Computed values

* L21 NbCo₂Al (110) surface, 6.3 Å thick layer: PBEsol net magnetic moment μ 0.04 Bohr magnetons per atom
* alpha-quartz GeO2 (space group P3121), V substituting for Ge, 1 in 9: r2SCAN computed energy gap between occupied and unoccupied states 0.752 eV
* Cs2LaLuS4 (space group P-3m1): LDA computed maximum gap around the Fermi energy 2.038 eV, computed energy gap between occupied and unoccupied states 2.038 eV
* barium magnesium bismuth fluoride BaMgBiF (space group P4/nmm), (100) slab, 13.9 Å thick layer: PBEsol E_surf 0.61 J m-2